Simulation summary

| compound | case | functional | result |
|---|---|---|---|
| aqueous [TiCl5(H2O)]⁻ | octahedral, singlet | ωB97M-V/SMD//B3LYP-D4 with no outer waters | q$_{IAO}$(Ti) 1.04 e; mean IAO partial charge on the Cl ligands -0.44 e; q$_{IAO}$(H2O ligand) 0.17 e; IAO charge on the most positive H 0.434 e |
| aqueous species Ti(H$_{3}$SiO$_{4}$)(OH)$_{2}$(H$_{2}$O)$_{3}$⁺ | distorted octahedral, singlet, ligand bound by 1 O, protonated at O ×3; ligand, in any protonation state: silicate | ωB97M-V/SMD//B3LYP-D4 with no outer waters | q$_{IAO}$(Ti) 1.50 e; q$_{IAO}$(H$_{3}$SiO$_{4}$ ligand) -0.36 e; IAO group charge averaged over the water ligands 0.17 e; mean partial charge per coordinated hydroxide in the intrinsic atomic orbital basis -0.32 e; IAO charge on the most positive H 0.444 e |
| [TiO(C$_{2}$H$_{2}$O$_{3}$)(OH)$_{2}$]2- in aqueous media | distorted trigonal bipyramidal, singlet, ligand bound by 1 alcohol O and 1 carboxyl O; ligand, in any protonation state: glycolate | ωB97M-V/SMD//B3LYP-D4 with no outer waters | q$_{IAO}$(Ti) 1.37 e; intrinsic atomic orbital charge on the glycolate ligand -1.37 e; mean partial charge per coordinated hydroxide in the intrinsic atomic orbital basis -0.56 e; IAO charge on the oxo ligand -0.88 e; IAO charge on the most positive H 0.386 e |
| [TiBr(OH)$_{3}$(H$_{2}$O)$_{2}$] dissolved in water | six-coordinate, distorted octahedral, singlet spin state | ωB97M-V/SMD//B3LYP-D4 with no outer waters | q$_{IAO}$(Ti) 1.41 e; IAO-derived charge of ligand Br -0.65 e; mean partial charge per coordinated hydroxide in the intrinsic atomic orbital basis -0.35 e; IAO group charge averaged over the water ligands 0.14 e; IAO charge on the most positive H 0.435 e |
| aqueous [Ti(HPO$_{4}$)(OH)$_{3}$(H$_{2}$O)$_{2}$]⁻ ion | distorted octahedral, singlet, ligand bound by 1 phosphoryl O, protonated at phosphoryl O; ligand, in any protonation state: phosphate | ωB97M-V/SMD//B3LYP-D4 with no outer waters | q$_{IAO}$(Ti) 1.48 e; q$_{IAO}$(HPO$_{4}$ ligand) -1.41 e; mean partial charge per coordinated hydroxide in the intrinsic atomic orbital basis -0.40 e; IAO group charge averaged over the water ligands 0.07 e; IAO charge on the most positive H 0.427 e |
| [Ti(NH$_{3}$)(OH)$_{4}$] dissolved in water | trigonal-bipyramidal geometry, singlet state | ωB97M-V/SMD//B3LYP-D4 with no outer waters | q$_{IAO}$(Ti) 1.51 e; intrinsic atomic orbital charge on the ammonia ligand 0.20 e; mean partial charge per coordinated hydroxide in the intrinsic atomic orbital basis -0.43 e; IAO charge on the most positive H 0.407 e |
| aqueous [TiF3(H2O)3] | octahedral, doublet | ωB97M-V/SMD//B3LYP-D4 with no outer waters | q$_{IAO}$(Ti) 1.45 e; mean IAO partial charge on the F ligands -0.64 e; IAO group charge averaged over the water ligands 0.15 e; IAO charge on the most positive H 0.436 e; spin population at the Ti center 0.96 |
| aqueous [TiO(C3H2O4)(H2O)3] | distorted octahedral, singlet, ligand bound by 2 carboxyl O; ligand, in any protonation state: malonate | ωB97M-V/SMD//B3LYP-D4 with no outer waters | q$_{IAO}$(Ti) 1.41 e; intrinsic atomic orbital charge on the malonate ligand -1.26 e; IAO group charge averaged over the water ligands 0.16 e; IAO charge on the oxo ligand -0.63 e; IAO charge on the most positive H 0.449 e |
| [TiF$_{4}$(H$_{2}$O)$_{2}$] dissolved in water | singlet with an octahedral ligand arrangement | ωB97M-V/SMD//B3LYP-D4 with no outer waters | q$_{IAO}$(Ti) 1.67 e; mean IAO partial charge on the F ligands -0.51 e; IAO group charge averaged over the water ligands 0.18 e; IAO charge on the most positive H 0.441 e |
| [Ti(C$_{6}$H$_{5}$O$_{7}$)(OH)(H$_{2}$O)$_{2}$] dissolved in water | distorted octahedral, singlet, ligand bound by 1 alcohol O and 2 carboxyl O, protonated at carboxyl O; ligand, in any protonation state: citrate | ωB97M-V/SMD//B3LYP-D4 with no outer waters | q$_{IAO}$(Ti) 1.50 e; intrinsic atomic orbital charge on the citrate ligand -1.57 e; IAO group charge averaged over the water ligands 0.18 e; sum of IAO atomic charges over the OH ligand -0.29 e; IAO charge on the most positive H 0.449 e |
| aqueous [Ti(C2H7O7P2)(OH)(H2O)3]²⁺ | octahedral, singlet, ligand bound by 2 phosphoryl O, protonated at alcohol O and phosphoryl O ×3; ligand, in any protonation state: 1-hydroxyethane-1,1-diphosphonate | ωB97M-V/SMD//B3LYP-D4 with no outer waters | q$_{IAO}$(Ti) 1.53 e; intrinsic atomic orbital charge on the 1-hydroxyethane-1,1-diphosphonate ligand -0.12 e; sum of IAO atomic charges over the OH ligand -0.14 e; IAO group charge averaged over the water ligands 0.24 e; IAO charge on the most positive H 0.461 e |
| [TiO(C$_{2}$H$_{4}$O$_{2}$)(H$_{2}$O)$_{4}$]²⁺(aq) | distorted octahedral, singlet, ligand bound by 1 carboxyl O, protonated at carboxyl O; ligand, in any protonation state: acetate | ωB97M-V/SMD//B3LYP-D4 with no outer waters | q$_{IAO}$(Ti) 1.46 e; intrinsic atomic orbital charge on the acetate ligand 0.16 e; IAO group charge averaged over the water ligands 0.23 e; IAO charge on the oxo ligand -0.53 e; IAO charge on the most positive H 0.460 e |
| [Ti(C$_{2}$H$_{4}$NO$_{2}$)(OH)$_{3}$(H$_{2}$O)] dissolved in water | distorted octahedral, singlet, ligand bound by 1 O on N and 1 carbonyl O, protonated at amide N; ligand, in any protonation state: acetohydroxamate | ωB97M-V/SMD//B3LYP-D4 with no outer waters | q$_{IAO}$(Ti) 1.46 e; intrinsic atomic orbital charge on the acetohydroxamate ligand -0.37 e; mean partial charge per coordinated hydroxide in the intrinsic atomic orbital basis -0.41 e; q$_{IAO}$(H2O ligand) 0.12 e; IAO charge on the most positive H 0.427 e |
| [TiO(CH$_{4}$N$_{2}$O)(OH)$_{2}$(H$_{2}$O)$_{2}$] dissolved in water | distorted octahedral, singlet, ligand bound by 1 carbonyl O; ligand, in any protonation state: urea | ωB97M-V/SMD//B3LYP-D4 with no outer waters | q$_{IAO}$(Ti) 1.37 e; intrinsic atomic orbital charge on the urea ligand 0.18 e; IAO charge on the oxo ligand -0.76 e; mean partial charge per coordinated hydroxide in the intrinsic atomic orbital basis -0.51 e; IAO group charge averaged over the water ligands 0.11 e; IAO charge on the most positive H 0.430 e |
| aqueous [Ti(C5H7O2)(OH)(H2O)3]²⁺ | octahedral, singlet, ligand bound by 2 carbonyl O; ligand, in any protonation state: acetylacetonate | ωB97M-V/SMD//B3LYP-D4 with no outer waters | q$_{IAO}$(Ti) 1.55 e; intrinsic atomic orbital charge on the acetylacetonate ligand -0.06 e; IAO group charge averaged over the water ligands 0.23 e; sum of IAO atomic charges over the OH ligand -0.18 e; IAO charge on the most positive H 0.457 e |
| aqueous [Ti(C3H6NO2)(OH)3(H2O)] | distorted octahedral, singlet, ligand bound by 1 amine N and 1 carboxyl O; ligand, in any protonation state: L-alaninate | ωB97M-V/SMD//B3LYP-D4 with no outer waters | q$_{IAO}$(Ti) 1.47 e; intrinsic atomic orbital charge on the L-alaninate ligand -0.44 e; mean partial charge per coordinated hydroxide in the intrinsic atomic orbital basis -0.39 e; q$_{IAO}$(H2O ligand) 0.13 e; IAO charge on the most positive H 0.431 e |